Simulation summary

According to r²SCAN, Na3LiZn2Si2S8 (space group P-4) has a r2SCAN high-frequency relative permittivity of 4.09.

At the r²SCAN level, Cu2Mg3S4 (copper magnesium sulfide) (space group P4_2/nmc) shows a r2SCAN high-frequency relative permittivity of 4.90.

According to r²SCAN, Mg4Zn4TeSe5S2 (space group I-42m) has a r2SCAN high-frequency relative permittivity of 5.25.

At the r²SCAN level, tetragonal barium yttrium tantalate shows a r2SCAN high-frequency relative permittivity of 4.26.

At the r²SCAN level, Mg2SnO4 (space group P4122) shows a r2SCAN high-frequency relative permittivity of 3.25.

According to r²SCAN, WTe3O12 (space group P-1) has a r2SCAN high-frequency relative permittivity of 4.97.

At the r²SCAN level, beta-cristobalite silica (space group Fd-3m) shows a r2SCAN high-frequency relative permittivity of 2.01. Experimentally, SiO2 (α-quartz, P3121) has an electronic permittivity of 2.4.

At the r²SCAN level, LaY2BiTa2O12 (space group P2/c) shows a r2SCAN high-frequency relative permittivity of 4.65.

At the r²SCAN level, BiInHf2O8 (bismuth indium hafnium oxide) (space group P2) shows a r2SCAN high-frequency relative permittivity of 4.96.

According to r²SCAN, Cu2GaAlO4 (space group P2/m) has a r2SCAN high-frequency relative permittivity of 5.35.

According to r²SCAN, scandium aluminate (space group P6_3/mmc) has a r2SCAN high-frequency relative permittivity of 3.76.

According to r²SCAN, Ca2PbTiO6 (calcium lead titanium oxide) (space group P2_1/c) has a r2SCAN high-frequency relative permittivity of 5.32.